DFT results

Compound	Symmetry	Theory	Calculated E$_{g}$ (direct) [eV]
CdZn$_{3}$S$_{3}$Te	P3m1, #156	HSE06	0.353